According to rVV10, CdSbO2F [P2_1/m, #11] has an atomic volume of 16.0 Å^3/atom. According to r²SCAN+D3(BJ), SbVS4 [C2/m] has an atomic volume of 20.9 Å^3/atom.